Within r²SCAN, LaMoB3 (P21/m) is found to have a mean Bader charge (La) of 1.13 e, a mean Bader charge (Mo) of 0.78 e and a mean Bader charge (B) of -0.64 e.

Ni2O(PO4) (Pnma, #62) was studied in r²SCAN+U, where its field gradient Vzz (P) equals -3.18 ×10²¹ V/m² and its field gradient's asymmetry (P) equals 0.03.

Within r²SCAN, Li13P4N10Br3 (Fm-3m) is found to have an electrons per atom (filled shells, P 3p) of 1.4, a band centre from the valence band top (filled shells, P 3p) of -5.98 eV, an electrons per atom (filled shells, N 2p) of 4.6, a band centre from the valence band top (filled shells, N 2p) of -2.63 eV, an electrons per atom (filled shells, Br 4p) of 5.7 and a band centre from the valence band top (filled shells, Br 4p) of -2.71 eV.

K3Bi3MnSe8 (R-3m, #166) was studied in r²SCAN+rVV10, where its mean Bader basin volume (K) equals 22.0 Å³, its mean Bader basin volume (Bi) equals 24.2 Å³, its mean Bader basin volume (Mn) equals 11.0 Å³ and its mean Bader basin volume (Se) equals 35.8 Å³.

Within r²SCAN, Sc3TiAl8 (R3m) is found to have a mean Bader charge (Sc) of 1.36 e, a mean Bader charge (Ti) of 0.90 e and a mean Bader charge (Al) of -0.62 e.

Within r²SCAN, BaPdAlSi2 (I-4m2, #119) is found to have a formation energy of -0.5 eV/atom.

Ag3ClF2 (Pmmn, #59) was studied in HSE06, where its calculated least direct gap equals 1.93 eV and its calculated band gap with spin-orbit coupling equals 1.52 eV.

Sc2PtZn (P4/mmm, #123) was studied in r²SCAN, where its resistivity times mean free path along worst axis equals 13.0 ×10⁻¹⁶ Ω m².

Within r²SCAN+U, Ca2MnTiO6 (I4/m, #87) is found to have a volume of 11 Å³/atom.

Ba3Ga3N5 (C2/c, #15) was studied in r²SCAN, where its r2SCAN gap without the coupling equals 1.93 eV.

ordered BaTe0.5S0.5 (P63/mmc, #194) was studied in r²SCAN+rVV10 shifted to the HSE06 gap, where its refractive index at long wavelengths equals 2.24, its electronic permittivity equals 5.02, its refractive index at 589 nm equals 2.40, its birefringence at long wavelengths equals 0.030, its birefringence at 589 nm equals 0.009 and its onset of direct absorption at 1 per μm equals 2.70 eV.

K3NpCl6 (P21/c, #14) was studied in HSE06, where its calculated band gap equals 3.8 eV.